With hybrid DFT (HSE06), we obtain for a silver atom occupying an arsenic lattice site in monoclinic As2Se3 (4e site, 3-fold Se coordination, ⟨d⟩ = 2.42 Å) a distance from the Ag atom to its nearest neighbour, Se (charge +2) of 2.60 Å, a displacement of the Ag atom from the lattice site (charge +2) of 2.07 Å, a distance from the Ag atom to its nearest neighbour, Se (charge 0) of 2.61 Å, a displacement of the Ag atom from the lattice site (charge 0) of 1.12 Å, a distance from the Ag atom to its nearest neighbour, Se (charge -2) of 2.57 Å and a displacement of the Ag atom from the lattice site (charge -2) of 0.17 Å. Calculations on a silver atom occupying a germanium lattice site in cristobalite-like GeSe2 [I-42d, #122] with hybrid DFT (HSE06) (remark: this charge state isn't settled) yield a distance from the Ag atom to its nearest neighbour, Se (charge +3) of 2.70 Å, a displacement of the Ag atom from the lattice site (charge +3) of 1.71 Å, a distance from the Ag atom to its nearest neighbour, Se (charge +2) of 2.59 Å, a displacement of the Ag atom from the lattice site (charge +2) of 1.89 Å, a distance from the Ag atom to its nearest neighbour, Se (charge +1) of 2.53 Å and a displacement of the Ag atom from the lattice site (charge +1) of 1.88 Å.